Computed values

Calculations on Sn6SiO8 in F-43m, cubic with SevenNet-0 (machine-learned potential) yield a bulk modulus B of 25 GPa. With DFT (PBEsol), we obtain for Zr substituting for Ti (site 1 of 2) in HfTi2VN4 in P4mm (1 in 8) a substitution energy E_sub of 0.35 eV. With hybrid DFT (HSE06), we obtain for Mg3Zn5S5Te3 in P3m1 a calculated largest Eg near the Fermi energy of 1.345 eV and a calculated HOMO-LUMO gap of 1.345 eV. With PBEsol+DMFT, we obtain for a substitutional Fe impurity at the Co site in intermetallic Sc3CoPd2 in P4/mmm, tetragonal (1 in 4) a maximum dynamically screened moment of a d shell in the paramagnetic state of 0.264 μB and a largest instantaneous d-shell magnetic moment of 1.677 μB. With BEEF-vdW, we obtain for intermetallic Ag4Zn5Al(110) surface in P4/mmm, tetragonal (7.9 Å film) (remark: doubtful: it includes the strain energy of another functional's geometry) a surface energy per unit area of 0.86 J/m2. Calculations on Sr4O3F2 in C2/m, monoclinic with DFT (PBEsol) yield an average electron effective mass of 0.47 mₑ. Calculations on a neutral Ag-on-Pt antisite in PtPd2Ag3 in P-3m1 (36-atom cell, from the pure elements) with PET-OMat-S (machine-learned potential) yield a defect formation energy of -0.24 eV. Calculations on the (001) surface of Ca3InN3 (calcium indium nitride) in Cmcm, orthorhombic (5.0 Å film) with HISS yield an ionization energy of 4.24 eV. With hybrid DFT (HSE06), we obtain for a (001)-oriented film of intermetallic ZrTiSn (about 8 Å thick (on the ordered crystal's own axes), with Ga for the outermost Sn) (remark: doubtful: this k-mesh is coarse for a metal) a vacuum work function of 3.47 eV. Calculations on blue gold (AuIn2) with DFT (r2SCAN) yield a lattice parameter a of 6.569 Å. Experiment gives it a = 6.5 Å (C1 (fluorite or antifluorite type)). Calculations on a sheet of RhPoBr in C2/m (3 layers) with HSE06+D3 yield a calculated minimum direct band gap of 1.703 eV. Calculations on the (10-10) surface of LaCoZn in P-62m (18.2 Å film) with hybrid DFT (HSE06) yield an average DOS within approximately ±0.2 eV of the Fermi level of 0.452 states/eV per atom.